Computed values

| Formula | Space group | Case | Theory | Remark | Result |
|---|---|---|---|---|---|
| (Ca, Zr) co-doped layered hexagonal AlN with 12.5% Ca and 12.5% Zr on the cation sites, layers held flat | - | σ = 0, single SQS configuration, Al36Ca6Zr6N48 | DFT-r2SCAN | not checked against measurements | energy referenced to the wurtzite polymorph 178.8 meV per formula unit |
| zinc-blende GeSi | F-43m | Nb on Ge's site, ordered model, charge -1, 2 unpaired electrons, no free-carrier scattering | PBEsol (partly with r2SCAN force constants) + T-matrix and Boltzmann transport | the same calculation in r2SCAN missed its lab check on dopants that give free carriers; leaves out scattering by the defect's spin or reorientation; from a small supercell, whose images affect the defect strongly; the real, disordered material conducts heat much less well | κ_lat(300 K) at a defect concentration of 1×10¹⁷ cm⁻³ 108 W/m-K; lattice component of the thermal conductivity at 300 K with 1 × 10¹⁸ defects per cm³ 104 W/m-K; phonon thermal conductivity at 300 K and a defect density of 1 × 10¹⁹ cm⁻³ 81.7 W/m-K; 300 K lattice thermal conductivity at a defect density of 1E20 cm-3 42.0 W/m-K; lattice thermal conductivity at 300 K for a defect concentration of 1 × 10²¹ cm⁻³ 15.7 W/m-K |
| unmodified α-Al2O3(0001) surface | - | etch step *OH + *OH → *O + H2O(g) (H2O forming from OH and a neighbouring OH; once the site has reacted with 2 HF), 1.37 nm² supercell | r2SCAN+rVV10 | - | qTS(H) of the reacting atom (Bader) 0.66 e |
| aqueous conversion of [SbF(OH)2(H2O)] (seesaw, singlet) to [SbF(OH)2] (trigonal pyramidal, singlet) | - | equation balanced using liquid H2O | LC-ωPBE-D3(BJ)/SMD//B3LYP-D4 with no outer waters | not checked against measurements | change in standard Gibbs free energy at 25 °C -9.9 kJ/mol |
| formation of surface-bound C6H6 and O from adsorbed cyclo[CH(O)CHCHCHCHCH] on Ru(10-15) | - | - | harmonic transition-state theory on r2SCAN+rVV10//rev-vdW-DF2 | the same calculation in rev-vdW-DF2 missed its lab check on barriers | base-10 logarithm of the forward reaction rate constant in s⁻¹ at 200 °C 6.9; base-10 logarithm of the forward reaction rate constant in s⁻¹ at 300 °C 8.1; base-10 logarithm of the forward reaction rate constant in s⁻¹ at 400 °C 8.9; log10 kb (s⁻¹ per site, unit coverages) at 300 °C -5.9 |
| gaseous TiCl2(NH3) | - | name: amminedichlorotitanium | ωB97X-D3(BJ) | - | ZPVE 1.102 eV; lowest normal-mode frequency (harmonic) 52 1/cm; harmonic wavenumber of the highest-frequency mode 3604 1/cm |
| wurtzite GaN | P63mc | vacancy of Ga, in its lowest form at each charge | DFT-HSE06 | the spin is unsure; not checked against measurements | trap level Et − Ev (0/+1) 0.69 eV; pressure coefficient of the energy separation from the VBM up to the (+1/0) level -24 meV/GPa; pressure coefficient of EC − ε(+1/0) 62 meV/GPa |
| gas-phase insertion reaction of SiF2 with TaBr5 giving Ta(SiBrF2)Br4 | - | - | PBE0-D3(BJ)//ωB97X-D3(BJ) | the same calculation in ωB97M-V missed its lab check on transition metals' reaction enthalpies | enthalpy change from reactants to products at 298 K -124.9 kJ/mol |